First-principles data

Ba2GaNbO6 [Fm-3m], O vacancy (V_O) / hybrid DFT (HSE06) / (−2/−1) charge transition level above the VBM: 4.40 eV / (−2/−1) charge transition level below the CBM: 0.41 eV
Sr2ZnO3 [Pnma], Sr antisite on the Zn site (Sr_Zn) / r2SCAN with HSE06 band edges / (0/+1) charge transition level above the VBM: 0.59 eV / donor ionization energy (0/+1): 3.71 eV
Ba2Cu3O4Cl2 [I4/mmm], (101) surface, outermost layer Ba, subsurface O2Cl / DFT (r2SCAN) / WF: 3.37 eV
Bi2O2.25S0.75 [P2_1/c], random solid solution / DFT (r2SCAN) (remark: The cell didn't keep the structure that is given, since its atoms moved up to 1.2 Å from their sites, so its values are those of a distorted form) / ΔE_f: -1.00 eV/atom
m-HfO2, H–W defect pair (H_i–W_Hf) / hybrid DFT (HSE06) (remark: some electrons of W_Hf–H_i(-3) may be the host's own; shallow levels aren't counted) / minimum stable defect charge q: -3 e
Cd2OSe [I-42d], O-site F (F_O) / hybrid DFT (HSE06) / (0/+1) charge transition level above the VBM: 0.84 eV / donor ionization energy (0/+1): 0.00 eV
YMo0.25Mn0.75B4 [Pbam], random solid solution / DFT (r2SCAN) / ΔE_f: -0.64 eV/atom
Sr2Pt3ZnGe4 [P-4m2], (112) surface, outermost layer PtGe, subsurface Sr2PtZnGe2 / DFT (r2SCAN) / surface energy: 0.91 J m-2
MgAuGa [P-62m], neutral Ga vacancy (V_Ga), gallium-rich environment / DFT (r2SCAN) / defect formation enthalpy ΔH_f: 0.96 eV
Ta3Nb5 [P4/mmm], (100) surface, outermost layer TaNb3, subsurface Ta2Nb2 and, on the other side, outermost layer Ta2Nb2, subsurface TaNb3 / DFT (r2SCAN) / γ_avg: 2.52 J m-2 / mean tensile surface stress τ (in-plane average): 0.4 N/m
Nb2C [Pnma], dilute O solute on C's site / DFT (r2SCAN) / solution energy at the solubility limit: 0.23 eV / volume change ΔV: -1.9 Å³ per solute atom
Cu2Al2Te3S [C2], (110) surface, outermost layer Cu, subsurface Te, from the bulk band edges / hybrid DFT (HSE06) / CBM depth below vacuum: 3.35 eV
Hf3ZrO8 [P-1], O-site Cl (Cl_O), atomic position 2i: 0.43, 0.35, 0.83 / r2SCAN with HSE06 band edges (remark: further charges may be stable) / zero-phonon line energy E_ZPL for capture of a hole by the defect with charge 0: 4.61 eV / relaxation energy for hole capture in charge state 0: 0.82 eV / average phonon energy for hole capture in charge state 0: 69 meV / lower bound on the HR factor for hole capture at charge 0: 11.9 / classical hole capture barrier from the configuration coordinate diagram (initial charge 0): 4.36 eV / PL peak position for radiative hole capture by the 0 charge state: 3.79 eV
4H-SiC, C-site Ga (Ga_C), Wyckoff position 2b at (1/3, 2/3, 0.44) / hybrid DFT (HSE06) / zero-phonon line energy E_ZPL for capture of a hole by the defect with charge -1: 1.67 eV / relaxation energy for hole capture in charge state -1: 0.36 eV / average phonon energy for hole capture in charge state -1: 83 meV / lower bound on the HR factor for hole capture at charge -1: 4.3 / classical hole capture barrier from the configuration coordinate diagram (initial charge -1): 1.21 eV / PL peak position for radiative hole capture by the -1 charge state: 1.31 eV
CaTi5O11 [Pnma], (010) surface, outermost layer O, subsurface O and Ti2O / DFT (r2SCAN) / surface energy: 0.57 J m-2
HgCd2Te2Se [Cmc21], (100) surface, ending in Te over Cd, from the bulk band edges / hybrid DFT (HSE06) / ionization potential: 5.59 eV
Mg2Zn3SeS4 [I-4m2], Se vacancy, in the growth that favours it most / r2SCAN with HSE06 band edges (remark: further charges may be stable) / E_form at the VBM (q = +2): -1.02 eV / E_form at the VBM (q = +1): 0.74 eV / E_form at the VBM (q = 0): 2.45 eV / E_form at the VBM (q = -1): 5.81 eV / E_form at the VBM (q = -2): 10.30 eV
Ba2Sn3O8 [C2/m], Ba vacancy (V_Ba) / r2SCAN with HSE06 band edges / photoluminescence linewidth at 300 K for recombination of a conduction-band electron with the defect in charge state -1: 0.65 eV
Ba2MgGa2P4 [C2/m], Ga-site Zn (Zn_Ga) / r2SCAN with HSE06 band edges / (−1/+1) charge transition level above the VBM: 0.54 eV / (−1/+1) charge transition level below the CBM: 0.37 eV
AgScSe2 [P-3m1], Se-site As (As_Se), under the most favorable growth conditions for the defect / r2SCAN with HSE06 band edges / E_form (E_F at midgap): 1.06 eV
BaLaAgSe2S [Cmcm], (130) surface, outermost layer Ag, subsurface BaS / r2SCAN+rVV10 / filled surface-state level above E_v: 0.19 eV / isotropic part of the surface stress tensor (positive for tension): 0.6 N/m
Cu2In2TeS3 [C2], Cu-site Mg (Mg_Cu) / hybrid DFT (HSE06) / (0/+1) charge transition level above the VBM: 1.03 eV / donor ionization energy (0/+1): 0.01 eV
ceria (CeO2), Ce-site Sc (Sc_Ce) / DFT (r2SCAN) (remark: the host may rearrange around Sc_Ce(+1)) / metastable (0/+1) charge transition level above the VBM: 0.17 eV
HfTiN2 [I4_1/amd], neutral Hf vacancy (V_Hf), hafnium-rich environment / DFT (r2SCAN) / formation energy of the unrelaxed defect: 3.70 eV / net magnetic moment change Δμ: 0.0 μ_B
Ca5Se4S [Immm], (010) surface, outermost layer Ca5Se4S, subsurface Ca5Se4S, from the bulk band edges / r2SCAN+rVV10 / ionization potential: 4.93 eV
Y4.5In1.5WO12 [R-3], random solid solution / DFT (r2SCAN) / mean atomic volume: 13.3 Å³/atom
Lu2ZnO4 [C2/m], (311) surface, outermost layer 2 Lu, subsurface ZnO4, from the bulk band edges / hybrid DFT (HSE06) / CBM depth below vacuum: 1.63 eV
CuAlTeSe [Cc], (11-1) surface, outermost layer Cu, subsurface Se, from the bulk band edges / DFT (r2SCAN) / CBM depth below vacuum: 3.55 eV
Al2Si2O7 [C2/m], O vacancy, site 2c at 0 0 0.5 / r2SCAN with HSE06 band edges (remark: further charges may be stable; The perfect crystal gains by a distortion that a defect or a carrier set off in another calculation, so it is probably unstable at 0 K, and these numbers are for the undistorted form; Its formation energy is below zero at every Fermi level, so either the crystal takes up this defect in bulk, or a competing phase that would limit it isn't listed) / (0/+2) charge transition level above the VBM: 3.90 eV / (0/+2) charge transition level below the CBM: 3.40 eV
TlAlGeS3 [P21/m] / DFT (r2SCAN) / Ge–S nearest-neighbor distance: 2.33 Å / Al–S nearest-neighbor distance: 2.37 Å / Tl–S nearest-neighbor distance: 3.12 Å
SrCaAuBi [F-43m], (110) surface, outermost layer SrCaAuBi, subsurface SrCaAuBi / r2SCAN+rVV10 / isotropic part of the surface stress tensor (positive for tension): 1.0 N/m
Ba2La2ZnW2O12 [R-3], (01-12) surface, outermost layer O, subsurface La, from the bulk band edges / hybrid DFT (HSE06) / ionization potential: 6.11 eV